Calculated properties

With a mean-field microkinetic model on rev-vdW-DF2 (worse than guessing on published processes), we obtain for thermal ALD of Pt on Pt(111) from Pt(CH3)2(cod), then O2, then H2 (doses: 10 Pa for 2 s then 100 Pa for 10 s then 100 Pa for 10 s, with 5 s purges, cod: 1,5-cyclooctadiene) (remark: this model missed its lab check; the precursor already loosens a ligand as it lands; the model has no sink for the precursor's carbon, so any that stays limits growth; self-limited growth) a net growth per cycle (GPC) of Pt at 200 °C of 1.1 atoms/nm², a net growth per cycle (GPC) of Pt at 300 °C of 2.4 atoms/nm² and a net growth per cycle (GPC) of Pt at 400 °C of 2.4 atoms/nm².